We ran DFT-PBEsol on a (11-20)-oriented surface of rhombohedral InGa2Al2Sb5 (R3m) (t_film = 6.6 Å) (remark: doubtful) and found that its work function Φ is 4.7 eV.
When tetragonal Ag2InGaTe4 (I-4) is calculated with DFT-PBEsol, the θ_D from elastic constants is 173.6 K.